Computed values

AuIn3P2Se2 (P-4m2) (lattice fixed to that of AgIn3P2Se2) was studied in MACE-MPA-0 (machine-learned potential) (remark: without LO-TO splitting), where its ω_max(Γ) equals 304 1/cm.

Within M06-SX, the Rh-In compound RhIn2 (I4/mcm) (remark: doubtful) is found to have an electronic DOS in a window of about ±0.2 eV centered on the Fermi energy of 0.297 states/eV per atom.